Simulation summary

r²SCAN predicts that CaSn (space group Cmcm) has a Ca root mean square displacement (1D RMSD) at 298 K of 0.111 Å and a Sn root mean square displacement (1D RMSD) at 298 K of 0.105 Å.

r2SCAN+rVV10 predicts that Ba$_{3}$GeS$_{5}$ (space group Pnma) has a Ba root mean square displacement (1D RMSD) at 298 K of 0.111 Å, a Ge root mean square displacement (1D RMSD) at 298 K of 0.091 Å and a S root mean square displacement (1D RMSD) at 298 K of 0.117 Å.

r²SCAN predicts that Zr$_{4}$O$_{5}$N$_{2}$ (space group I4cm) has a Zr root mean square displacement (1D RMSD) at 298 K of 0.056 Å, an O root mean square displacement (1D RMSD) at 298 K of 0.070 Å and a N root mean square displacement (1D RMSD) at 298 K of 0.063 Å.

r²SCAN predicts that pyrochlore Ca$_{2}$Ru$_{2}$O$_{7}$ has a Ca root mean square displacement (1D RMSD) at 298 K of 0.090 Å, a Ru root mean square displacement (1D RMSD) at 298 K of 0.054 Å and an O root mean square displacement (1D RMSD) at 298 K of 0.079 Å.

r2SCAN+rVV10 gives W$_{2}$Se$_{3}$S (space group P$\bar{6}$m2) a W root mean square displacement (1D RMSD) at 298 K of 0.064 Å, a Se root mean square displacement (1D RMSD) at 298 K of 0.071 Å and a S root mean square displacement (1D RMSD) at 298 K of 0.073 Å.

r²SCAN predicts that Ba$_{2}$SiO$_{2}$S$_{2}$ (space group P2$_{1}$/m) has a Ba root mean square displacement (1D RMSD) at 298 K of 0.101 Å, a Si root mean square displacement (1D RMSD) at 298 K of 0.088 Å, an O root mean square displacement (1D RMSD) at 298 K of 0.112 Å and a S root mean square displacement (1D RMSD) at 298 K of 0.107 Å.

r²SCAN gives RuSbO4 (space group I41md) a Ru root mean square displacement (1D RMSD) at 298 K of 0.049 Å, a Sb root mean square displacement (1D RMSD) at 298 K of 0.051 Å and an O root mean square displacement (1D RMSD) at 298 K of 0.072 Å.

r2SCAN+rVV10 predicts that AuCN (space group P6mm) has an Au root mean square displacement (1D RMSD) at 298 K of 0.138 Å, a C root mean square displacement (1D RMSD) at 298 K of 0.137 Å and a N root mean square displacement (1D RMSD) at 298 K of 0.146 Å.